Calculated properties

HSE06 predicts that the complex formed by a B atom occupying a Si lattice site and a Ga atom occupying a Si lattice site in α-quartz silicon dioxide (minimum-energy configuration at every charge state) (remark: the pair may not be bound; energies and stresses disagree on it; not checked against measurements) has a pressure coefficient of ε(-1/-2) − EV of -13 meV/GPa and a pressure dependence of the (-1/-2) level depth below EC, d(EC − ET)/dP of 118 meV/GPa.

PBEsol ΔSCF on r2SCAN+rVV10 geometries gives a C atom (in C9H24HfN3; bonded to 3 H and N; one of 3 alike) of the adsorbed product of the step Si-H* + Hf(NEtMe)4 → Si-Hf(NEtMe)3* + HNEtMe on H-terminated Si(111) (one H per top-layer Si atom) (0.87 nm⁻² coverage) (remark: not checked against measurements; the product may have lower forms) a C 1s core-level shift (CLS) vs. C bonded to 3 H and N in gas-phase TEMAH, averaged over 4 such atoms of -0.17 eV.

DD-PBE0 on HSE06 geometries gives the complex formed by an Y atom occupying a Hf lattice site and a Zr atom occupying a Hf lattice site in ferroelectric orthorhombic hafnium dioxide (charge 0, spin 1/2, about C1 symmetry, nucleus: Hf with 7 O at 2.08 to 2.21 Å, 2.13 Å from the atom with the most spin) (remark: the electron may be partly the host's own; the isotropic part lacks core polarization) an isotropic hyperfine coupling constant of ¹⁷⁷Hf of -15.9 MHz and an axial part (A∥ − A_iso)/2 of the ¹⁷⁷Hf hyperfine tensor of -0.52 MHz.

r2SCAN-D4/SMD//B3LYP-D4 gives the aqueous cleavage of the Ta-O bond of TaO(OH)2-OTaO(OH)2 (a cluster model of Ta2O5) by HF (4 further explicit waters, etchant at 1 mol/L, a path on which the metal first binds the new group) (remark: this method missed its lab check; the change with temperature is unreliable; the vibrations don't confirm a saddle; the metal has fewer neighbors than in many solids, so may react far more easily than its film; the metal may hold too few waters; ωB97M-V's barriers on metals are below measured ones; forms with a further bridge, which can be much lower, were left out) a log10 of the pseudo-first-order Eyring rate constant per bond in s⁻¹ at 80 °C and 1 mol/L etchant of 3.4.

PBEsol on HSE06 geometries predicts that Al on Y's site next to N on O's site in cubic Y2O3 (space group Ia-3) (charge 0, spin 1/2, on the Y site with 6 O at a mean 2.28 Å, about C1 symmetry, nucleus: Al with 3 O at 1.84 to 1.88 Å and 1 N at 1.95 Å, part of the defect, 1.95 Å from the atom with the most spin) (remark: the isotropic part lacks core polarization) has an isotropic ²⁷Al HFCC of -33.8 MHz and an axial part b of the aluminum-27 hyperfine interaction (A∥ = A_iso + 2b) of -0.75 MHz.

PBEsol ΔSCF on HSE06 geometries predicts that an O atom (bonded to 2 Al at 1.73 to 1.83 Å and 1 Hf at 2.15 Å; 0.6 Å into the amorphous Al2O3 from the interface) in a stack of (100)-oriented orthorhombic HfO2 on amorphous Al2O3 (remark: atoms' shifts narrowly missed their lab check; one small model of the interface) has an O 1s BE shift (reference: mean peak position inside the amorphous Al2O3 film) of -0.67 eV, an initial-state shift ΔEB of the O 1s level relative to its mean in the interior of the amorphous Al2O3 of -0.27 eV and a final-state part of the O 1s CLS (vs. a-Al2O3 interior mean) of -0.40 eV.

LAK ΔSCF on r2SCAN geometries gives an O atom (neighbours Ga at 1.83 Å (which has 4 O), Zn at 1.93 Å (4 O), Zn at 1.93 Å (4 O)) in amorphous In-Ga-Zn-O (In:Ga:Zn = 1:3:6) (defect-free quenched configuration #7) (remark: not checked against measurements; a learned potential made the glass) an O 1s chemical shift in binding energy, referenced to the average of all O sites in the defect-free film of -0.09 eV.

r2SCAN predicts that a Ga atom (bonded to 4 O; to 5 O without the defect; 2.04 Å from the defect) at an O vacancy (charge 0; the missing O was bonded to 2 In and 2 Ga; nearest metals In at 2.0 Å, Ga at 2.0 Å, Ga at 2.4 Å, In at 2.9 Å and In at 3.4 Å) in amorphous InGaO_x (In/Ga = 1/1) (remark: such values missed their lab check; a learned potential made the glass) has a ⁷¹Ga NMR quadrupolar coupling parameter C_Q of 14.1 MHz and an asymmetry ηQ of the quadrupole coupling tensor of 0.48.

r2SCAN with half a core hole predicts that an O atom (of a hydroxyl; neighbours In at 2.16 Å (which has 6 O), In at 2.30 Å (5 O), In at 2.37 Å (6 O); H at 0.979 Å; 0.98 Å from the defect) at interstitial H (charge +1; as a hydroxyl; nearest metals In at 2.5 Å, In at 2.5 Å, In at 2.6 Å, In at 3.1 Å and Ga at 3.3 Å) in amorphous In-Ga-Zn oxide (In:Ga:Zn = 3:2:1) (1 eV broadening, energy scale calibrated to ZnO's measured peak) (remark: not checked against measurements; a learned potential made the glass) has an O K-edge XAS peak cross-section (1st of 2 peaks) of 0.90 Mb and a cross section at the 2nd of 2 maxima in the O K-edge NEXAFS of 1.17 Mb.

B3LYP-D4/C-PCM predicts that the initial intermediate in aqueous-phase Si–O bond breaking by HF in the SiH2(GeH3)–OH cluster model of SiGe (3 further explicit waters, etchant at 1 mol/L, associative path; at this point: adduct) has a d(Si–O) for the bond to the leaving group of 1.878 angstrom, a new Si–F bond length of 1.777 angstrom and a ∠(new ligand–central atom–leaving group) of 179 deg.

r2SCAN gives Al interstitial in a-Ge2As3Se5 (in the +3 charge state, mean over the most stable site of each cell) (remark: a learned potential made the glass; the guest binds to a flaw of the glass in some cells) an Al Bader charge of 2.13 e and a total magnetic moment of 0.0 μ_B.

DD-RSH-CAM gives a Nb atom occupying an As lattice site in As2Se3 (arsenic(III) selenide) (space group No. 12) (Wyckoff letter i, multiplicity 4, bonded to 6 Se, mean bond length 2.68 Å) a nearest-neighbour Nb–Se distance, charge state -1 of 2.45 angstrom, an off-center displacement of Nb (charge state -1) of 0.21 angstrom, a nearest-neighbour Nb–As distance, charge state -2 of 2.57 angstrom and an off-center displacement of Nb (charge state -2) of 0.62 angstrom.

HSE06 predicts that an Ir atom occupying a Ga lattice site in monoclinic gallia (minimum-energy configuration at every charge state) (remark: not checked against measurements) has a ΔE^f (q = 0, hydrostatic, ΔV/V0 = -1.5%) of 61 meV, a ΔE^f (q = 0, hydrostatic, ΔV/V0 = +1.5%) of -59 meV, a change in defect formation energy at -2% biaxial strain in the (001) plane for charge state 0 of 139 meV, a change in defect formation energy at +2% biaxial strain in the (001) plane for charge state 0 of -148 meV, a ΔEf (q = 0) at -1% strain under uniaxial stress along [100] of 13 meV and a ΔEf (q = 0) at +1% strain under uniaxial stress along [100] of -12 meV.

RPBE predicts that a 5-atom bismuth cluster on oxygen-covered W(110) (1/2 monolayer, three-fold hollows, 2×1) (lowest total energy among the structures sampled, no cluster-surface reaction) (remark: the same calculation in r2SCAN+rVV10 missed its lab check; a cluster changed between flat and heaped in this method; the flat form isn't level) has an Eb/n relative to isolated adatoms (positive = attractive) of -0.18 eV, an E_bind per atom, free-atom reference (positive = stable) of 2.16 eV and a fragmentation energy, N → 3 + 2 atoms, both fragments adsorbed of -0.67 eV.

r2SCAN+rVV10//rev-vdW-DF2 gives the elementary step TiF4(ads) + SiI3(ads) → TiF3(ads) + SiFI3(ads) on Si/Ti-terminated C54 TiSi2(131) (a < b < c axis setting) (remark: the same calculation in rev-vdW-DF2 missed its lab check; only an estimate, as no saddle converged) an E_act vs. separately adsorbed reactants of 1.61 eV.

HSE06 predicts that near-interface oxygen vacancy in a-HfO2/a-SiO2 (in the amorphous SiO2, 5.5 Å away from interface 1) (remark: one site in one model; shallow levels aren't counted) has a preferred charge state for a Fermi level at the valence band top of amorphous HfO2 of 2 e and an equilibrium defect charge in the n-type limit, EF = EC of amorphous HfO2 of 0.00 e.

transition-state theory on ωB97M-V//r2SCAN+rVV10 predicts that the reaction B(CH3)3(g) → B(CH3)2* + CH3* (dissociative adsorption) at the two atoms of one dimer (bare C and bare C) on otherwise H-saturated diamond(001)-2×1 slab (A = 1.01 nm² per surface cell) (remark: r2SCAN+rVV10 missed its lab check on barriers) has a log10(rate/s⁻¹) per free site from the gas at 1 Torr, 700 °C of -2.4, a log10(rate/s⁻¹) per free site from the gas at 1 Torr, 900 °C of -2.1, a log10(rate/s⁻¹) per free site from the gas at 1 Torr, 1100 °C of -1.8, a log10 of the surface reaction rate constant in s⁻¹, starting from the adsorbed state, at 700 °C of 6.6, a log10 of the surface reaction rate constant in s⁻¹, starting from the adsorbed state, at 900 °C of 7.2 and a log10 of the surface reaction rate constant in s⁻¹, starting from the adsorbed state, at 1100 °C of 7.6.

DD-PBE0 on HSE06 geometries gives the complex formed by a F atom occupying an O lattice site and a Ge atom occupying an Al lattice site in sapphire (aluminium oxide) (charge +1, spin 1/2, about C1 symmetry, nucleus: O with 3 Al at 1.86 to 1.96 Å and 1 Ge at 1.91 Å, 1.91 Å from the atom with the most spin) (remark: this charge is never the stable one) an isotropic hyperfine parameter a for ¹⁷O of -108 MHz, an A_dip(¹⁷O) (A∥ = A_iso + 2A_dip) of -20.0 MHz and a Voronoi spin population of the atom of 0.117 electrons.

r2SCAN gives the P42/mnm phase of SnO2 in which arsenic substitutes for 2.08% of the tin atoms (5.7×10²⁰ dopants per cm³) (periodic dopants in the neutral charge state, lattice vectors of the r2SCAN-relaxed undoped host, spin-orbit effects omitted) (remark: not checked against measurements) a number of conduction-band electrons per donor of 1.

r2SCAN-D4/SMD//B3LYP-D4 gives the breaking of the Si-O bond of Si(OH)3-OH with H3PO4 as the aqueous etchant (microsolvated by 6 extra waters, 1 mol/L etchant, associative route) (remark: this method missed its lab check) a ΔGPC relative to isolated reactants (T = 25 °C) of 10.8 kJ mol⁻¹.

PBEsol predicts that diffusion of the pair of substitutional Ag and a vacancy on Al sites along the Σ3 (111)[1-10] symmetric tilt grain boundary in CsCl-type IrAl (remark: not checked against measurements) has a diffusion barrier along [1-10] of 1.86 eV, a diffusion barrier along [11-2] of 1.86 eV, a lowest activation energy for migration along the boundary minus that in the bulk of -0.95 eV and a migration barrier in the easiest direction minus the bulk's, plus the segregation energy of 0.14 eV.

HSE06 gives a B atom occupying a Ge lattice site in alpha-quartz germanium oxide (space group No. 152) (total magnetic moment 2 μB for q = +1 and 1 μB for q = 0, metastable configuration at q = 0) (remark: the same atoms are lower as another defect) a ΔQ in the one-dimensional configuration coordinate diagram (+1/0) of 3.31 amu^½ Å and a largest atomic displacement between the +1 and 0 charge states of 0.36 angstrom.

RPBE//rev-vdW-DF2 predicts that the surface reaction Ta(CH3)2(NH2)Cl2* → Ta(CH3)(NH2)Cl2* + CH3* on the N termination of ε-phase TaN(10-11) (remark: this method puts whole depositions too far uphill; a bond is so stretched that an adsorbate may be little more than its pieces) has a ΔE of reaction with adsorbates at infinite separation of -1.02 eV.

ωB97M-V/SMD//B3LYP-D4 gives the aqueous cleavage of the Si-O bond of Si(CH=CH2)(CH3)2-OSiH3 (a cluster model of a silylated oxide or low-k film) by OH⁻ (microsolvated by 3 extra waters, 1 mol/L etchant, associative route) (remark: this method missed its lab check) a relative Gibbs energy of the pre-reactive complex (25 °C, separated reactants as zero) of 35.3 kJ mol⁻¹, a first transition-state free energy referenced to the reactants at infinite separation (silicon–oxygen bond formation, 25 °C) of 63.4 kJ mol⁻¹, a Gibbs free energy change for forming the intermediate adduct from the separated reactants at 25 °C of 53.9 kJ mol⁻¹, a free energy of the second transition state (Si–O bond breaking) relative to the isolated reactants at 25 °C of 59.1 kJ mol⁻¹ and a ΔGPC relative to isolated reactants (T = 25 °C) of 0.1 kJ mol⁻¹.

binary-encounter-Bethe (BEB) theory on Hartree-Fock orbitals with an ωB97M-V threshold predicts that gaseous AsOF2 (name: difluorooxoarsenic) (remark: this method missed its lab check; its ionization threshold is unsure) has a peak value of the total electron ionisation cross-section Q_ion of 5.64 Å².

DD-PBE0 + transition-state theory with r2SCAN prefactors gives H at an interstitial site in amorphous Sn-Zn oxide (Sn:Zn = 1:1 at. ratio) (155-atom model no. 2) (remark: a learned potential made the glass; the activation energy is too high, to judge by measurements on In-Ga-Zn oxides) a log₁₀(D / cm² s⁻¹) in charge state +1 at 100 °C of -17.2, a log₁₀(D / cm² s⁻¹) in charge state +1 at 200 °C of -14.0, a log₁₀(D / cm² s⁻¹) in charge state +1 at 300 °C of -11.9 and a log₁₀(D / cm² s⁻¹) in charge state +1 at 400 °C of -10.5.

transition-state theory with Eckart tunneling on ωB97M-V//ωB97X-D3(BJ) predicts that the gas-phase reaction WO(CH3O)2F2 + CH3OH → WO(CH3O)3F + HF (remark: this method missed its lab check on rates; overstated, as the saddle lies below the reactants) has a log10 of the high-pressure-limit rate constant (cm³ molecule⁻¹ s⁻¹) at 100 °C of -14.3, a log10 of the high-pressure-limit rate constant (cm³ molecule⁻¹ s⁻¹) at 200 °C of -14.4, a log10 of the high-pressure-limit rate constant (cm³ molecule⁻¹ s⁻¹) at 300 °C of -14.5 and a log10 of the high-pressure-limit rate constant (cm³ molecule⁻¹ s⁻¹) at 400 °C of -14.5.

PBEsol on HSE06 geometries predicts that Al on Zr's site next to a vacancy of O in monoclinic ZrO2 (space group P21/c) (charge 0, spin 1/2, on the O site with 3 Zr at a mean 2.09 Å, about C1 symmetry, nucleus: Al with 5 O at 1.84 to 2.02 Å, part of the defect, 4.39 Å from the atom with the most spin) (remark: the isotropic part lacks core polarization) has an isotropic ²⁷Al HFCC of 36.3 MHz and an axial part b of the aluminum-27 hyperfine interaction (A∥ = A_iso + 2b) of 2.15 MHz.

r2SCAN on HSE06 geometries gives the complex formed by a Li atom occupying a Zn lattice site and a Na atom occupying a Zn lattice site in ZnO (zinc(II) oxide) (charge -1, spin 1/2, about C1 symmetry, nucleus: Zn with 4 O at 1.95 to 1.99 Å, 4.7 Å from the atom with the most spin) (remark: the isotropic part lacks core polarization) an isotropic part of the zinc-67 hyperfine coupling of -5.67 MHz and a ⁶⁷Zn anisotropic hyperfine constant b (A∥ = a + 2b) of 1.41 MHz.

r2SCAN gives the 13 non-hydroxyl O atoms (those within 4 Å of the defect) at interstitial H (charge +1; as a hydroxyl; nearest metals Ga at 2.4 Å, Ga at 2.5 Å, Ga at 2.9 Å, In at 3.0 Å and Ga at 3.1 Å) in amorphous InGaO_x (In/Ga = 1/5) (remark: not checked against measurements; a learned potential made the glass; includes a lasting rearrangement of the glass; without the cell's charged background, about 0.2 eV higher per unit of positive charge) a mean initial-state chemical shift in O 1s binding energy with respect to the same sites in the defect-free host of 0.05 eV.

HSE06 (partly with r2SCAN force constants) + T-matrix and Boltzmann transport gives a Ge atom occupying an As lattice site in AlAs (aluminum arsenide) (defect conc. 1E20/cm3, q = +1, 2 unpaired e⁻, excl. free-carrier scattering) (remark: the same calculation in r2SCAN missed its lab check on dopants that give free carriers; the defect's scattering is probably a little low; leaves out scattering by the defect's spin or reorientation; rough, as its electronic state depends on the k-points) a κ_lat at room temperature with the defect modeled as a pure force-constant perturbation of 31.4 W/(m K).

r2SCAN+rVV10 predicts that the reaction PH2C(CH3)3(g) → PHC(CH3)3* + H* (dissociative adsorption; PHC(CH3)3 goes to the Ga atom and H to the P atom) at the two atoms of one dimer (bare Ga and bare P) on clean GaP(001)-2×4 with mixed dimers (in-plane supercell area of 2.36 nm²) has a μz(TS) − μz(initial surface) per cell with z pointing out of the surface of 0.47 e Å and a product-state change in the outward cell dipole, referenced to the surface before the step of -0.04 e Å.